Calculated properties

HSE06+D3(BJ) predicts that trigonal HfPt3S8 [P-3m1] (-1.5% biaxial strain in the (0001) plane) (remark: without LO-TO splitting) has a highest Γ-point phonon frequency of 376 1/cm.